First-principles data

[LDA on rescaled PBEsol geometries] RuAl [Pm-3m], step along [011] on the Al-ended (100) surface, unreconstructed, one layer high, from the vicinal (2 -1 1) surface with terraces 4.2 Å wide, lowest-energy edge termination in PBEsol at midway chemical potentials, whose least coordinated atom is Al with 6 neighbours, stoichiometric (remark: such dipoles came out smaller than the few measured ones): electric dipole moment of one repeat length of step (positive for work function change ΔΦ < 0) = -0.615 D
[RPBE on rescaled PBEsol geometries] Mo [Im-3m], step along [010] on the (100) surface, unreconstructed, one layer high, from the vicinal (901) surface with terraces 14.1 Å wide (remark: rough, as it depends on the slab's thickness; such dipoles came out smaller than the few measured ones): electric dipole moment of one repeat length of step (positive for work function change ΔΦ < 0) = 0.000 D
[RPBE on rescaled PBEsol geometries] AlNi [Pm-3m], step along [1-11] on the (110) surface, unreconstructed, one layer high, from the vicinal (6 5 -1) surface with terraces 12.9 Å wide (remark: such dipoles came out smaller than the few measured ones): electric dipole moment of one repeat length of step (positive for work function change ΔΦ < 0) = 0.179 D
[LDA on rescaled PBEsol geometries] Ta [Im-3m], step along [1-10] on the (110) surface, unreconstructed, one layer high, from the vicinal (5 5 -2) surface with terraces 8.2 Å wide (remark: such dipoles came out smaller than the few measured ones): electric dipole moment of one repeat length of step (positive for work function change ΔΦ < 0) = 0.508 D
[LDA on rescaled PBEsol geometries] MoSi2, step along [1-10] on the (110) surface, C11b structure, unreconstructed, one layer high, from the vicinal (1 1 -1) surface with terraces 7.8 Å wide, second lowest-energy edge termination in PBEsol at midway chemical potentials, whose least coordinated atom is Si with 5 neighbours, stoichiometric (remark: such dipoles came out smaller than the few measured ones): electric dipole moment of one repeat length of step (positive for work function change ΔΦ < 0) = -0.248 D
[DFT-PBEsol] Cu [Fm-3m], A step (close-packed, with a square microfacet) on the (111) surface, unreconstructed, one layer high, from the vicinal (223) surface with terraces 10.2 Å wide (remark: such dipoles came out smaller than the few measured ones): electric dipole moment of one repeat length of step (positive for work function change ΔΦ < 0) = 0.126 D
[LDA on rescaled PBEsol geometries] CoSi2, A step (close-packed, with a square microfacet) on the (111) surface, fluorite structure, unreconstructed, terrace ending in a whole Si-Co-Si layer, one layer high, from the vicinal (335) surface with terraces 11.9 Å wide, lowest-energy edge termination in PBEsol at midway chemical potentials, whose least coordinated atom is Si with 5 neighbours, with 1 more Si atom per period than the crystal and its terraces would have (remark: such dipoles came out smaller than the few measured ones): electric dipole moment of one repeat length of step (positive for work function change ΔΦ < 0) = 0.271 D
[LDA on rescaled PBEsol geometries] Ru [P63/mmc], step along [-12-10] on the (10-10) surface, unreconstructed, terrace ending in a close pair of planes, one layer high, from the vicinal (20-21) surface with terraces 8.5 Å wide, second lowest-energy edge termination in PBEsol, whose least coordinated atom is Ru with 6 neighbours (remark: such dipoles came out smaller than the few measured ones): electric dipole moment of one repeat length of step (positive for work function change ΔΦ < 0) = 0.278 D